Computed values

Compound; Symmetry; Functional; Mean atomic volume [Å^3/atom]
La2BiAl3O9; P-3c1; BEEF-vdW; 11.2
Ba2ZrTeO6; Fm-3m, no. 225; DFT-r2SCAN; 15.5
Ra2Sn; Fm-3m; DFT-r2SCAN; 54.0
Mn16Ge3SbTe8; Cmmm; DFT-r2SCAN; 25.3
NbGaSi; Cmcm, no. 63; DFT-r2SCAN; 15.4
Mg3H2O2; R-3m, no. 166; r2SCAN+rVV10; 9.7
Ca2PtAg; Fm-3m, no. 225; r2SCAN+rVV10; 22.1
MgTa2Se4; Pnnm, no. 58; DFT-r2SCAN; 20.5
Mo3N4; P63/m; DFT-r2SCAN; 12.0
Mg6BiSbN2; Fm-3m, no. 225; r2SCAN+rVV10; 16.5
SrRhGeH; P4/mmm; DFT-r2SCAN; 18.4
GaAl3As4; P-43m, no. 215; DFT-r2SCAN; 22.8
AlSiO2N; Pca21; DFT-r2SCAN; 12.5
Ca3HgTi4O12; P4_22_12, no. 94; r2SCANh; 11.2
ZnInOF3; Amm2, no. 38; r2SCAN+rVV10; 12.5
InGa3Bi3As; R3m, no. 160; DFT-r2SCAN; 31.1